First-principles data

HSE06 on r2SCAN+rVV10 geometries gives Ga-substituted polar orthorhombic ZrO$_2$ with Ga on 6.25% of cation sites and 1.56% of the O sites vacant to compensate it ((001) layer under equibiaxial strain of 0%, one Zr$_{30}$Ga$_2$O$_{63}$ special quasi-random cell, domain-wall-free switching with interchange of spacer and polar sublayers) a calculated bandgap (at the transition state) of 5.2 eV.
HSE06 on r2SCAN+rVV10 geometries gives La-doped antipolar orthorhombic Pbca ZrO$_2$ with 6.25% La on the cation sites and 1.56% charge-compensating O vacancies on the O sites (polar-phase (001) in-plane lattice, ε$_∥$ = +2%, this phase in its lowest-energy epitaxial orientation, single quasirandom Zr$_{30}$La$_2$O$_{63}$ supercell) (remark: not checked against measurements) a calculated bandgap (counting any defect levels) of 5.1 eV.
HSE06 on r2SCAN+rVV10 geometries gives Ca-substituted polar orthorhombic ZrO$_2$ with Ca on 6.25% of cation sites and 3.12% of the O sites vacant to compensate it ((111) growth plane, 0% biaxial strain, disorder represented by a single quasi-random Zr$_{30}$Ca$_2$O$_{62}$ supercell) (remark: not checked against measurements; the polar phase is strongly distorted) a calculated bandgap (counting any defect levels) of 5.3 eV.
HSE06 on r2SCAN+rVV10 geometries predicts that co-substituted orthorhombic HfO$_2$ (space group Pbcn, No. 60) with 3.12% Y occupancy of the cation sites and 1.56% H occupancy of the anion sites (stress-free, Hf$_{31}$YO$_{63}$H SQS supercell, one configuration) (remark: not checked against measurements) has a calculated bandgap (counting any defect levels) of 6.5 eV.
r²SCAN predicts that (Zn, Ti) co-doped layered hexagonal AlN with 8.33% Zn and 8.33% Ti on the cation sites, layers held flat (ε$_{xx}$ = ε$_{yy}$ = -1% referred to the wurtzite phase's (0001) plane, one SQS realization, Al$_{40}$Zn$_4$Ti$_4$N$_{48}$) (remark: the same calculation in HSE06 missed its lab check) has a calculated bandgap (counting any defect levels) of 1.5 eV.
DFT-LDA gives rs-GaN with 25 cation% Ca and 25 cation% Ge (stress-free, Ga$_{24}$Ca$_{12}$Ge$_{12}$N$_{48}$ SQS supercell, one configuration) (remark: the same calculation in HSE06 missed its lab check) a calculated bandgap (counting any defect levels) of 1.4 eV.
r2SCAN+rVV10 predicts that perovskite-type SrZrO$_3$ in which zinc replaces 1 of the zirconium atoms and lanthanum replaces 2 of the strontium atoms in 8 formula units (lowest in energy of the arrangements tried, cell shape and volume relaxed, space group P1) (remark: not checked against measurements) has a calculated bandgap of 3.5 eV.
HSE06 on r2SCAN+rVV10 geometries gives wurtzite-type AlN with magnesium substituted on 16.7% and hafnium on 16.7% of the cation sites ((0001) film, -3% biaxial strain, one Al$_{32}$Mg$_8$Hf$_8$N$_{48}$ SQS, lowest-barrier unconstrained switching path found, 48 f.u.) a calculated bandgap (at the transition state) of 3.3 eV.
HSE06 on r2SCAN+rVV10 geometries predicts that Sc-substituted polar orthorhombic HfO$_2$ with Sc on 6.25% of cation sites and 1.56% of the O sites vacant to compensate it ((001) film, -2% biaxial strain, one Hf$_{30}$Sc$_2$O$_{63}$ SQS, lowest-barrier unconstrained switching path found, 32 f.u.) has a calculated bandgap (at the transition state) of 5.2 eV.
HSE06 on r2SCAN+rVV10 geometries gives Gd-substituted polar orthorhombic HfO$_2$ with Gd on 12.5% of cation sites and 3.12% of the O sites vacant to compensate it ((111) layer under equibiaxial strain of 0%, one Hf$_{28}$Gd$_4$O$_{62}$ special quasi-random cell, domain-wall-free switching with interchange of spacer and polar sublayers) (remark: 4f levels left out) a calculated bandgap (at the transition state) of 5.5 eV.
HSE06 on r2SCAN+rVV10 geometries gives Lu-substituted polar orthorhombic Hf$_{0.5}$Zr$_{0.5}$O$_2$ with Lu on 6.25% of cation sites and 1.56% of the O sites vacant to compensate it ((001) layer under equibiaxial strain of +2%, one Hf$_{15}$Zr$_{15}$Lu$_2$O$_{63}$ special quasi-random cell, domain-wall-free switching with interchange of spacer and polar sublayers) a calculated bandgap (at the transition state) of 5.0 eV.
HSE06 on r2SCAN+rVV10 geometries predicts that Y-substituted polar orthorhombic HfO$_2$ with Y on 12.5% of cation sites and 3.12% of the O sites vacant to compensate it ((001) growth plane, +2% biaxial strain, disorder represented by a single quasi-random Hf$_{28}$Y$_4$O$_{62}$ supercell) (remark: not checked against measurements) has a calculated bandgap (counting any defect levels) of 5.4 eV.
DD-PBE0 on r2SCAN+rVV10 geometries gives rutile TiO$_2$ with 1 Ti replaced by Pb and 2 interstitial hydrogen in a supercell of 16 formula units (lowest in energy of the arrangements tried, cell shape and volume relaxed, space group P1) (remark: not checked against measurements; the rutile cell can't hold a distortion that may lower it) a calculated bandgap of 1.8 eV.
r²SCAN predicts that monoclinic (P21/c) Hf0.5Zr0.5O2 with uncompensated vacancies on 3.12% of the O sites (clamped to the polar phase's (111) plane at 0% biaxial strain, in its own lowest orientation, one quasi-random Hf16Zr16O62 cell) (remark: not checked against measurements; the monoclinic phase is strongly distorted) has a calculated bandgap (counting any defect levels) of 1.3 eV.
r2SCAN+rVV10 predicts that a HfSSe (S-Hf-Se from the bottom) on ZrS$_2$ bilayer in AbC AbC stacking (bottom-up stacking notation, uppercase anions, strained into a commensurate 1×1 cell) (remark: not checked against measurements) has a calculated bandgap of 0.8 eV.
HSE06 on r2SCAN+rVV10 geometries predicts that tetragonal P42/nmc HfO$_2$ with Y substituting 6.25% of the cation sites and charge-compensating vacancies on 1.56% of the O sites (polar-phase (001) in-plane lattice, ε$_∥$ = -1%, this phase in its lowest-energy epitaxial orientation, single quasirandom Hf$_{30}$Y$_2$O$_{63}$ supercell) (remark: not checked against measurements) has a calculated bandgap (counting any defect levels) of 6.0 eV.
HSE06 on r2SCAN+rVV10 geometries gives the polar Pca2₁ phase of ZrO$_2$ with 3.12 cat.% Ba and 6.25 cat.% Nb (stress-free, Zr$_{29}$Nb$_2$BaO$_{64}$ SQS supercell, one configuration) (remark: not checked against measurements) a calculated bandgap (counting any defect levels) of 4.4 eV.
HSE06 on r2SCAN+rVV10 geometries gives Mg-substituted wurtzite BeO (25% cation-site substitution) (zero stress, single Be$_{36}$Mg$_{12}$O$_{48}$ SQS, homogeneous polarization switching via the nonpolar h-BN-like phase) a calculated bandgap (at the transition state) of 6.5 eV.
GGA-PBEsol predicts that an α-In2Se3-type monolayer of AlGaTe3 (Te-Al-Te-Ga-Te from the bottom) (the polar form is the one with its fourfold metal below, in the reversed form with its fourfold metal above, on the polar form's lattice) (remark: not checked against measurements; the polar form is unstable) has a calculated bandgap of 0.7 eV.
HSE06 on r2SCAN+rVV10 geometries predicts that polar orthorhombic (Pca21) Hf0.25Zr0.75O2 with Sr on 6.25% of the cation sites and compensating vacancies on 3.12% of the O sites (stress-free, one quasi-random Zr23Hf7Sr2O62 cell) (remark: not checked against measurements) has a calculated bandgap (counting any defect levels) of 5.1 eV.
HSE06 on r2SCAN+rVV10 geometries predicts that Ba-substituted polar orthorhombic Hf$_{0.5}$Zr$_{0.5}$O$_2$ with Ba on 3.12% of cation sites and 1.56% of the O sites vacant to compensate it ((001) film, +1% biaxial strain, one Zr$_{16}$Hf$_{15}$BaO$_{63}$ SQS, lowest-barrier unconstrained switching path found, 32 f.u.) has a calculated bandgap (at the transition state) of 5.6 eV.
HSE06 on r2SCAN+rVV10 geometries gives Zn-substituted polar orthorhombic Hf$_{0.5}$Zr$_{0.5}$O$_2$ with Zn on 3.12% of cation sites and 1.56% of the O sites vacant to compensate it ((001) film, -2% biaxial strain, one Zr$_{16}$Hf$_{15}$ZnO$_{63}$ SQS, lowest-barrier unconstrained switching path found, 32 f.u.) a calculated bandgap (at the transition state) of 5.3 eV.
rev-vdW-DF2 gives a bilayer of PtSSe (Se-Pt-S from the bottom) on PtSSe (S-Pt-Se from the bottom) in AbC AbC stacking (stacking listed bottom to top, anions in uppercase) (remark: not checked against measurements) a calculated bandgap of 0.8 eV.
HSE06 on r2SCAN+rVV10 geometries predicts that two GaSe-type AlS layers stacked antiparallel in the AbbA BaaB sequence (stacking listed bottom to top, anions in uppercase) (remark: not checked against measurements) has a calculated bandgap of 2.5 eV.
GGA-PBEsol predicts that HfO$_2$:Y,V (9.38 and 9.38 cat%, respectively) in the monoclinic P21/c phase (stress-free, Hf$_{26}$Y$_3$V$_3$O$_{64}$ SQS supercell, one configuration) (remark: not checked against measurements) has a calculated bandgap (counting any defect levels) of 1.9 eV.
r²SCAN predicts that rock salt ZnO with Hf on 4.17% of the cation sites and compensating vacancies on 4.17% of the cation sites (stress-free, one quasi-random Zn44Hf2O48 cell) (remark: the same calculation in HSE06 missed its lab check) has a calculated bandgap (counting any defect levels) of 1.6 eV.
HSE predicts that 3.12 cat.% Ga + 3.12 cat.% Sc co-doped tetragonal Hf$_{0.5}$Zr$_{0.5}$O$_2$ (P42/nmc) with compensating O vacancies on 1.56% of O sites (stress-free, Hf$_{15}$Zr$_{15}$GaScO$_{63}$ SQS supercell, one configuration) (remark: not checked against measurements; the tetragonal cell is distorted, and is tetragonal only on average) has a calculated bandgap (counting any defect levels) of 5.8 eV.
HSE06 on r2SCAN+rVV10 geometries predicts that polar orthorhombic HfO$_2$ with Sn substituting for 6.25% of the cations ((001) layer under equibiaxial strain of -2%, one Hf$_{30}$Sn$_2$O$_{64}$ special quasi-random cell, domain-wall-free switching with interchange of spacer and polar sublayers) has a calculated bandgap (at the transition state) of 5.7 eV.
HSE06 on r2SCAN+rVV10 geometries predicts that polar orthorhombic HfO$_2$ with Ti substituting for 6.25% of the cations ((001) film, +1% biaxial strain, one Hf$_{30}$Ti$_2$O$_{64}$ SQS, lowest-barrier unconstrained switching path found, 32 f.u.) (remark: the saddle is unconfirmed) has a calculated bandgap (at the transition state) of 4.8 eV.
HSE06 on r2SCAN+rVV10 geometries gives Sc+W co-substituted HfO$_2$ with the tetragonal P42/nmc structure (cation-site fractions: 6.25% Sc, 3.12% W) (stress-free, Hf$_{29}$Sc$_2$WO$_{64}$ SQS supercell, one configuration) (remark: not checked against measurements) a calculated bandgap (counting any defect levels) of 4.2 eV.
HSE06 on r2SCAN+rVV10 geometries gives antipolar orthorhombic (Pbca) ZrO2 with La on 6.25% of the cation sites and W on 3.12% of the cation sites (stress-free, one quasi-random Zr29La2WO64 cell) (remark: not checked against measurements) a calculated bandgap (counting any defect levels) of 4.0 eV.